Simulation summary

TaMo3Si2Ge6 (space group Pm), neutral molybdenum vacancy (next to 7 Ge and 2 Si), 24-atom host supercell, chemical potentials taken from the elemental phases by PBEsol => formation energy E_f 3.0 eV
Nb3Mo3PtAl (space group R3), neutral platinum antisite on the niobium site, 32-atom host supercell, chemical potentials taken from the elemental phases by r2SCAN+SOC (remark: doubtful: it includes the strain energy of another functional's geometry) => formation energy E_f -0.4 eV
Sr3Cu2Fe2As4 (space group P-3m1), neutral strontium vacancy (next to 6 As, 3 Cu and 3 Fe), 33-atom host supercell, chemical potentials taken from the elemental phases by r²SCAN => formation energy E_f 3.4 eV
Ti5GaSi2 (space group I4/mcm), neutral Ga vacancy, 32-atom cell, from the pure elements by LDA (remark: doubtful: it includes the strain energy of another functional's geometry) => formation energy E_f 4.1 eV
RuCuZn2 (space group P4/mmm), neutral copper vacancy, 32-atom host supercell, chemical potentials taken from the elemental phases by vdW-DF-cx (remark: doubtful: it includes the strain energy of another functional's geometry) => formation energy E_f 1.3 eV
Pd2Au5Zn (space group Pbam), neutral gold antisite on the palladium site, 32-atom host supercell, chemical potentials taken from the elemental phases by PBEsol => formation energy E_f 0.4 eV
ordered Cd0.875Hg0.125S0.25Se0.75 (space group P3m1), neutral mercury antisite on the sulfur site (next to 3 Cd and 1 Hg), 32-atom host supercell, chemical potentials taken from the elemental phases by r2SCAN+D3(BJ) (remark: doubtful: it includes the strain energy of another functional's geometry) => formation energy E_f 3.5 eV
TiTa2W5 (space group I4/mmm), neutral tungsten vacancy (next to 8 W), 32-atom host supercell, chemical potentials taken from the elemental phases by r2SCAN+SOC (remark: doubtful: it includes the strain energy of another functional's geometry) => formation energy E_f 5.1 eV
Y8SbAs3Te4 (space group R-3m), neutral Sb-on-As antisite, 32-atom cell, from the pure elements by PBEsol => formation energy E_f 1.0 eV
Cd7Se6Te (space group R3m), neutral cadmium vacancy (site 7 of 7), 42-atom host supercell, chemical potentials taken from the elemental phases by LDA => formation energy E_f 3.1 eV
La6P3As2Bi (space group P-1), neutral arsenic vacancy, 36-atom host supercell, chemical potentials taken from the elemental phases by r2SCAN+D3(BJ) => formation energy E_f 3.4 eV
Ca3Pd8Au (space group Cm), neutral palladium vacancy (site 1 of 4), 36-atom host supercell, chemical potentials taken from the elemental phases by rev-vdW-DF2 (remark: doubtful: it includes the strain energy of another functional's geometry) => formation energy E_f 1.3 eV